Q: What does HSE12s give for LiCu3 (space group Pm-3m)?
A: The incompressibility is 75 GPa.